We ran r2SCAN+rVV10 on a freestanding (001)-oriented HfO$_2$ thin film 4 cation layers thick, cut from the ferroelectric orthorhombic Pca2_1 phase (polar axis c, with 2 H2O taken up on each face per 26 Å² cell) (remark: not checked against measurements; it may have no barrier to the lower form; sensitive to the arrangement of H; only metastable; the k-mesh can miss a band edge) and found that its ionisation energy of the positively polarised face is 4.30 eV, its ionization potential (IP) of the negative polar face is 5.02 eV, its E$_{ea}$ (positively polarised face) is 0.71 eV, its E$_{ea}$ (negatively polarised face) is 1.43 eV and its computed band gap (counting any surface states) is 3.59 eV.
We ran r2SCAN+rVV10 on a t-ZrO$_2$ (100) slab in vacuum (P42/nmc, 8 cation layers) (indexed on a 3.6 × 3.6 × 5.2 Å cell, with 3 H2O taken up on each face per 37 Å² cell) (remark: the same calculation in HSE06 missed its lab check; some molecules are loosely bound and turn easily; sensitive to the arrangement of H; the k-mesh can miss a band edge) and found that its ionization energy from the bulk VBM averaged over both surfaces is 6.59 eV.